We ran r2SCAN+rVV10 with HSE06 band edges on an aluminum substitutional on magnesium in orthorhombic Mg1 Mo1 O6 Te1 (P21212) (at the chemical potential limit most favorable to the defect) (remark: further charges may be stable) and found that its defect formation energy at the valence band maximum (q = +1) is -1.84 eV and its defect formation energy at the valence band maximum (q = 0) is 1.33 eV.

When a hydrogen interstitial defect in orthorhombic Ge1 Li4 O4 (Cmcm) (at the chemical potential limit most favorable to the defect) is calculated with r2SCAN with HSE06 band edges, the defect formation energy at the valence band maximum (q = +1) is -1.77 eV, the defect formation energy at the valence band maximum (q = 0) is 3.24 eV and the defect formation energy at the valence band maximum (q = -1) is 7.07 eV.